{"compound": "rhombohedral Ga₃Ge₂H₃SiSr₃", "space_group": "R3, #146", "method": "r²SCAN", "remark": "doubtful: it includes the strain energy of another functional's geometry", "formation energy referenced to the P3m1 phases of SrGaGeH and SrGaSiH [meV atom⁻¹]": -0.082}